Calculated properties

Q: What does HSE06 (partly with r²SCAN force constants) + T-matrix and Boltzmann transport give for a carbon dopant on a gallium site (C_Ga) in beta-gallium sesquioxide (C2/m, No. 12) (Ga(tet) site, q = +1, relaxed off-site C, N_defect = 1e20 cm^-3, no scattering by free carriers) (remark: the same calculation in r2SCAN missed its lab check on dopants that give free carriers; the defect's scattering is probably a little low; the longest shear waves are probably too slow)?
A: The average phonon-defect scattering rate at 1 THz due to force-constant changes only is 0.97 ns⁻¹.

Q: What does r²SCAN-D4//ωB97X-D3(BJ) give for the gas-phase dissociation In(MeCp)Me2 → InMe2 + MeCp (remark: not checked against measurements)?
A: The energy required to break the bond at T = 0 K is 2.33 eV.

Q: What does DFT-HSE06 give for the hafnium–zinc complex (Hf_In–Zn_Ga) in monoclinic indium gallium zinc oxide (InGaZnO4) (P2/m, No. 10) (ordered cations, ground-state configuration in each charge state) (remark: not checked against measurements)?
A: The V_rel (q = 0) is 1.8 Å³, the dE_f/dε for biaxial strain in the (001) plane, tension positive, q = 0 is -25 meV/% and the ∂E_form/∂ε for [100] uniaxial loading with free lateral relaxation, tensile strain positive, charge 0 is -9 meV/%.

Task: estimate the optB88-vdW//r²SCAN+rVV10 result for the reaction O-H* + SiMe3(NMe2) → O-SiMe3* + HNMe2 (SiMe3(NMe2) = (dimethylamino)trimethylsilane) on OH-terminated amorphous TiO2 (4.1 OH nm⁻²) (simulation cell cross-section 1.46 nm²) (remark: r2SCAN+rVV10 missed its lab check on barriers; one patch of a glass that a learned potential made).
Answer: activation barrier from the adsorbed state 0.25 eV and transition-state energy relative to the separated reactants -1.01 eV

Q: What does PBEsol on HSE06 geometries give for a molybdenum interstitial defect (Mo_i) in monoclinic hafnium(IV) oxide (P2_1/c, No. 14) (charge +1, spin 1/2, about C1 symmetry, nucleus: Hf with 7 O at 2.04 to 2.26 Å, 4.93 Å from the atom with the most spin)?
A: The site spin magnetisation (Voronoi-cell integration) is 0.007 electrons.

Q: What does ωB97X-D3(BJ) give for gaseous ZrO(OH)⁺ (singlet, cation of: hydroxooxozirconium)?
A: The smallest zirconium–oxygen internuclear separation (central atom to ligand) is 1.692 Å, the maximum centre-to-ligand Zr–O distance is 1.881 Å and the O–Zr–O valence angle is 108 °.

Task: estimate the DFT-HSE06 result for an As vacancy near the interface of Al2O3 on cation-terminated In0.5Ga0.5As(001) (4.8 Å into the In0.5Ga0.5As from interface 2, the lower cation-terminated (001) face of In0.5Ga0.5As against Al2O3, at a site bonded to 2 Ga + 2 In) (remark: one site in one model; one charge is only metastable; this method missed its lab check).
Answer: ε(+1/-1) − E_VBM, In0.5Ga0.5As 0.64 eV, E_CBM(In0.5Ga0.5As) − ε(+1/-1) -0.12 eV, defect level (+1/-1) above EV of a-Al2O3 2.54 eV and CTL (+1/-1) depth below the a-Al2O3 CBM 2.90 eV

Task: estimate the DD-RSH-CAM result for Mn on Al's site in InAl7N8 (Cm) (an ordered alloy, on the 4b site with 4 N neighbours at a mean 1.90 Å) (remark: this method missed its lab check on levels).
Answer: spectral width of the emission at T = 300 K (e⁻ capture, initial q = 0) 0.66 eV

Task: estimate the PBE0-D3(BJ)//ωB97X-D3(BJ) result for the product complex of the vapor-phase ligand redistribution BBr3 + Al(CH3)3 → BBr2CH3 + Al(CH3)2Br (S = 0) (remark: not checked against measurements).
Answer: relative enthalpy at 298 K (vs. separated reactants) -175.3 kJ mol⁻¹

Task: estimate the rev-vdW-DF2 result for solid Ga(PMe3)ClH2 (molecular crystal, P21, Z = 2 (primitive cell)).
Answer: mass density 1.562 g cm⁻³, unit cell dimension along the unique axis 9.561 Å and lowest optical phonon frequency at Γ 18 cm-1

Task: estimate the RPBE//rev-vdW-DF2 result for CH3C(CH3)OH_ads on nickel (111) (remark: the same calculation in rev-vdW-DF2 missed its lab check).
Answer: E_f [CH4(g)/H2O(g)/H2(g) reference] 3.65 eV

Q: What does PBEsol ΔSCF on r²SCAN+rVV10 geometries give for a C atom (in C5H13O2Si; bonded to 2 H and 2 C) of reacted Si(nPr)(OMe)3 (split into C5H13O2Si (on Mo) and CH3O (on Mo)) on bare Mo(110) surface (adsorbed at an areal density of 0.65/nm²) (remark: not checked against measurements; other products may be lower)?
A: The core-level C 1s binding-energy shift (relative to C bonded to 2 H and 2 C in gaseous Si(nPr)(OMe)3, after adding the adsorbate-free surface's work function) is -0.86 eV.

Q: What does PBEsol ΔSCF on r²SCAN+rVV10 geometries give for a Si atom (in C3H10NOSi; bonded to O, N and C, and to O of the surface) of the adsorbed product of the step O-SiMe2(NMe2)* + H2O → O-SiMe(NMe2)(OH)* + CH4 (earlier: SiMe2(NMe2)2 binds at O-H and loses NMe2 as HNMe2) on hydroxylated α-cristobalite SiO2(101) (single silanols, 4.9 OH/nm²) (adsorbed at an areal density of 0.61/nm²) (remark: its lab check passed, but had no case like this; the product may have lower forms)?
A: The EB(Si 2p3/2) (adsorbate-free surface E_vac = 0, calibrated to one experimental line) is 107.36 eV and the ΔEB(Si 2p3/2) relative to the substrate line is -1.05 eV.

Q: What does transition-state theory on rev-vdW-DF2//r²SCAN+rVV10 give for the reaction MoCl4* + H2 → MoHCl3* + HCl on wurtzite CoO(0001) with 5.7 bridging OH per nm² (a model of cobalt's native oxide), carrying the product of MoCl5 → MoCl4* + Cl* (lateral cell area 1.40 nm², under 10 Pa of gas) (remark: not checked against measurements; a lower path may exist; a spin crossing wasn't calculated; other bonds change too; the precursor's own reaction is doubtful; this method nearly closes the oxide's gap)?
A: The log₁₀ of the net reaction rate per surface site (s⁻¹) at 150 °C, side reactions ignored is -10.4, the log₁₀ of the net reaction rate per surface site (s⁻¹) at 250 °C, side reactions ignored is -7.4, the log₁₀ of the net reaction rate per surface site (s⁻¹) at 350 °C, side reactions ignored is -5.4 and the log₁₀ of the net reaction rate per surface site (s⁻¹) at 450 °C, side reactions ignored is -4.0.

Task: estimate the PBE0-D3(BJ)//ωB97X-D3(BJ) result for the removal of C2H4 from gaseous NiCl2(C2H4) to leave NiCl2 (remark: not checked against measurements).
Answer: energy required to break the bond at T = 0 K 0.62 eV

Task: estimate the ωB97M-V//ωB97X-D3(BJ) result for the gas-phase reaction e + AlCl(NCO) → NCO⁺ + AlCl + 2e (remark: not checked against measurements).
Answer: thermochemical threshold Eth(0 K) 14.62 eV

Task: estimate the PBEsol on r²SCAN+rVV10 geometries result for a vacancy of O at the head-to-tail 90° domain wall on (101) in tetragonal PbTiO3 (defect at (0.5, 0, 0.5) in the nonpolar prototype cell, charge +2, areal density on the wall of 1 per 89 Å²) (remark: not checked against measurements; the periodic cell distorts the wall's potential step; uncorrected for its images' field, which can attract the wall; a lower bound).
Answer: highest overall energy barrier for domain-wall motion past the defect in the easier direction 0.276 eV and Ea for domain-wall motion past the defect (overall, hard direction) 0.362 eV

Q: What does scalar-relativistic PBE0 give for the krypton–lead neutral-atom pair in isolation (lowest electronic state found, relative to the separated-atom limit) (remark: not checked against measurements)?
A: The interaction energy at a separation of 0.35 Å is 10072.2 eV, the interaction energy at a separation of 0.4 Å is 6962.4 eV, the interaction energy at a separation of 0.45 Å is 4904.7 eV, the interaction energy at a separation of 0.5 Å is 3498.1 eV, the interaction energy at a separation of 0.6 Å is 1904.2 eV and the interaction energy at a separation of 0.7 Å is 1120.1 eV.

Q: What does DFT-PBEsol give for the band of the Si-C stretch of CH3 bonded to Si (mixed with the wag of SiH2 bonded to C and Ge; one mode per cell) at the reacting site after the step SiH3CH3(g) → SiH2CH3* + H* (at neighbouring atoms of two dimers in one row (bare Si and bare Ge)) on bare silicon (001) surface with a 2×1 reconstruction (supercell cross-section 2.4 nm²) (remark: the product may have lower forms)?
A: The mean internuclear distance r of the bonds taking part in the stretch is 1.875 Å.

Task: estimate the RPBE on rescaled r²SCAN geometries result for a chlorine interstitial defect (Cl_i) in cubic cobalt monoaluminide (CoAl) (Pm-3m, No. 221) (most favorable position, Cl surrounded by 4 Co and 2 Al atoms, with respect to Cl in gaseous Cl2) (remark: not checked against measurements; run without spin, though r2SCAN would give the crystal moments; the small cell strains the interstitial, raising its energy).
Answer: dissolution energy neglecting zero-point vibrations 7.03 eV and solution energy including r2SCAN zero-point energy 7.09 eV

Q: What does r²SCAN+rVV10 give for the coincidence interface of Al-terminated θ-CuAl2(001) with two sheets of graphene (3:20 interface supercell, layers twisted by 15°, graphene lattice strained 3.5% and -0.4%) (remark: the same calculation in r2SCAN missed its lab check; an idealized interface; the partner is strained, as a thick film wouldn't be; a lower structure may exist)?
A: The work of adhesion per unit area is 0.35 J m⁻².

Q: What does optB88-vdW//rev-vdW-DF2 give for the reaction CH3CNHC* → CH3CNC* + H* on Ru(0001) (remark: not checked against measurements)?
A: The ΔE_rxn (species adsorbed separately) is -0.12 eV.

Q: What does r²SCAN ΔSCF on r²SCAN+rVV10 geometries give for a C atom (bonded to H and 2 C; one of 2 alike) of intact adsorbed NiCp2 on bare (110) face of RuAl (adsorbed at an areal density of 1.00/nm²) (remark: its lab check passed, but had no case like this; partly dissociated, with a bond stretched by over 18%)?
A: The C 1s core-electron binding energy (CEBE) from EF on a scale anchored to one measured line is 283.76 eV.

Task: estimate the B3LYP-D4/C-PCM result for the first transition state in the aqueous cleavage of the Si-H bond of Si(OSiH3)3-H (a cluster model of silicon's native oxide) by water (helped by F⁻) (3 further explicit waters, etchant at 1 mol/L, associative path; at this point: Si-O forms and H transfer).
Answer: distance between the central Si and the leaving H 1.471 Å, abs(ν_imag) 111 cm-1, bond-forming Si–O distance 1.961 Å and angle between the forming bond and the leaving-group bond 82 °

Task: estimate the DFT-r2SCAN result for a 180° ferroelectric domain wall lying in the (11-20) plane of wurtzite GaN (armchair IDB, +3% biaxial strain in the c-plane) (remark: not checked against measurements).
Answer: domain-wall energy 310.4 mJ/m², Peierls barrier of the domain wall per unit area 257.4 mJ/m² and polarisation change across the domain wall 246.3 μC/cm2

Task: estimate the ωB97M-V/C-PCM//B3LYP-D4 result for the aqueous reaction S(O)2(OH)(OOH) + Si(OH)2(SiH3)2 → H2SO4 + Si(OH)2(SiH3)(OSiH3) (undissociated molecules at 1 mol/L in pure water, no explicit solvent) (remark: checked against only a few measurements).
Answer: Gibbs free energy change for the reaction at 25 °C -569.9 kJ mol⁻¹

Task: estimate the harmonic transition-state theory on RPBE//rev-vdW-DF2 result for SiHCl3(ads) → SiHCl2(ads) + Cl(ads) on Si-terminated Mo5Si3(110) (remark: the reactant is unbound in this method, so this means little).
Answer: log10 of the forward rate constant in s⁻¹ at 200 °C 4.7, log10 of the forward rate constant in s⁻¹ at 300 °C 5.9 and log10 of the forward rate constant in s⁻¹ at 400 °C 6.8

Q: What does B3LYP-D4/C-PCM with no outer waters give for SiO(C2H2O3)(OH)2²⁻ (aq) (tetrahedral, singlet, ligand bound by 1 alcohol O; ligand, in any protonation state: glycolate)?
A: The O–H distance for the bond involving the most positive hydrogen atom is 0.968 Å, the E_ZPE is 202.4 kJ mol⁻¹ and the number of atoms directly bonded to the silicon atom is 4.

Task: estimate the DFT-PBEsol result for rock-salt scandium monoselenide (relaxed using the r2SCAN functional) (remark: the lattice has imaginary phonons at 295 K in one or more functionals).
Answer: average carrier speed at the Fermi level 6.82 ×10⁵ m/s

Task: estimate the rev-vdW-DF2 result for the reaction Ru(Cp)* → Ru(cyclo[CCHCHCHCH])* + H* on Ru/Si-terminated CsCl-type RuSi(110).
Answer: transition-state C–H bond length for the bond being broken 1.74 Å, magnitude of the TS imaginary frequency with the slab atoms held fixed 639 cm-1, net Bader charge of the adsorbate at the transition state -0.26 e and change in forward activation energy on including zero-point energy -0.16 eV

Q: What does ωB97X-D3(BJ) give for gaseous TaCl2Br⁻ (quartet, anion of: bromodichlorotantalum)?
A: The Hirshfeld atomic charge of Ta is 0.06 e, the Hirshfeld atomic charge of each Cl is -0.35 e, the Hirshfeld atomic charge of Br is -0.36 e, the Hirshfeld spin density on Ta is 2.66, the Hirshfeld spin density on each chlorine atom is 0.11 and the Hirshfeld spin density on Br is 0.12.

Task: estimate the PBEsol on r²SCAN+rVV10 geometries result for a shorted capacitor of wurtzite GaN (0001) between Ta-ended TaN(111) electrodes (8 cation planes thick, rock-salt TaN strained to fit the film, single domain) (remark: the same calculation in r2SCAN+rVV10 missed its lab check; an interface reacted; a band edge is near the Fermi level in r2SCAN+rVV10, so carriers may spill into the film; includes any change in the interface's bonding).
Answer: change in electron Schottky barrier height on polarization reversal (P away from minus toward the electrode) 0.47 eV